Computed values

When O segregated at the Σ5 (310)[001] symmetric tilt grain boundary in bcc Mo (most favorable interstitial site, 1 solute per 0.78 nm² of boundary) is calculated with r²SCAN (remark: this method missed its lab check), the E$_{seg}$ vs. interstitial solute in bulk Mo (E$_{seg}$ < 0: segregation favored) is -2.18 eV.

When N segregated to the coincidence interface between Mo(110) and TiN(001) (one solute per 0.84 nm² of interface, lattice-matched at 12:10 surface cells with a 26.2° twist, mismatch strain of -1.9% and -4.1% taken up by TiN) is calculated with PBEsol (remark: not checked against measurements; an idealized interface, with no sites tried inside the TiN), the solute binding energy at the most stable site relative to an interstitial site in bulk Mo, negative if bound is -2.27 eV.

When the N atom at the Mo/Ta coincidence interface with Mo(110) ∥ bcc Ta(110) (interfacial solute density of one atom per 0.63 nm², 9:8 surface cells in coincidence at 19.5°, tantalum layer strained by 1.1% and 1.1%) is calculated with RPBE (remark: not checked against measurements; an idealized interface, with no sites tried inside the Ta; an atom of the conductor has entered the other material), the solute binding energy at the most stable site relative to an interstitial site in bulk Mo, negative if bound is -1.91 eV.